crystal & symmetry & method & result \\
\hline
trigonal PbSiC₂ & P3m1 & PBE & unit cell dimension a 3.420 Å; lattice constant c 11.38 Å \\
orthorhombic SnGeTi₂O₈ & Pmmm & PBEsol & reciprocal of the direction-averaged inverse hole effective mass 1.615 m_e; shear modulus (VRH average) 107.3 GPa; Young's modulus (Voigt–Reuss–Hill average) 276.3 GPa; highest Gamma-point phonon wavenumber of the calculated cell 812.6 1/cm \\